First-principles data

Within revPBE, iron monosilicide in P2_13 (on the lattice of OsSi) is found to have a density of states within about 0.2 eV of the Fermi energy of 0.917 states/eV per atom, a degree of spin polarisation around E_F of -73.83 % and a largest on-site spin moment of 1.257 Bohr magnetons.
Within PBEsol, MoZrS4 in Cmmm is found to have a density of states within about 0.2 eV of the Fermi energy of 0.729 states/eV per atom.